Computed values

[DFT (PBEsol)] AuIn4 [C2/m], -0.8% uniaxial strain along [010]: a = 6.191 Å, lattice constant b = 3.539 Å, lattice constant c = 11.14 Å, density ρ = 9.078 g/cc, average nearest-neighbor distance = 2.930 Å, min. Au–1NN distance = 2.802 Å
[PBEsol+D3] MgCdZn2O4 [Amm2]: B_0 = 125 GPa